Hf3Rh2NiInAl2 in Cm, neutral Rh vacancy, 27-atom cell, from the pure elements / DFT-r2SCAN / energy of formation 3.18 eV
Cs2NaFeCl6 double perovskite (110), 14.5 Å film / DFT-r2SCAN / specific surface energy 0.24 J/m^2